Calculated properties

crystal; symmetry; method; result
SmNaP2S6; P2_1/c, monoclinic; DFT (LDA); "lattice constant a 11.320 Å; lattice constant b 7.206 Å; lattice constant c 10.808 Å; cell angle β 111.81 degrees"
BaLa2In2Se7; Pbam; SCAN; "lattice constant a 12.217 Å; lattice constant b 13.032 Å; lattice constant c 4.215 Å"